crystal  system  functional  remark  E_onset (O K-edge, σ = 0.25 Mb) [eV]  O K-edge absorption centroid position in the 528–548 eV window [eV]  energy of the 1st of 3 peaks in the oxygen K-edge X-ray absorption spectrum [eV]  energy of the 2nd of 3 peaks in the O K-edge XANES [eV]  O K-edge XAS peak energy E_peak (3rd of 3) [eV]
glassy InGaZnO4  O atom (neighbours Ga at 1.86 Å (which has 4 O), Ga at 1.88 Å (4 O), Zn at 2.05 Å (5 O)), defect-free quenched configuration #1, spectral broadening 1 eV, measured ZnO peak used as the energy calibration standard  r2SCAN with half a core hole  such values missed their lab check; a learned potential made the glass  532.19  539.03  535.0  538.3  540.0